* triclinic Si2As3PO14 in P1, no. 1: r²SCAN (remark: doubtful: it includes the strain energy of another functional's geometry) ΔH_mix relative to SiP2O7 (P21/c) and SiAs2O7 (P21/c) 7.126 meV per atom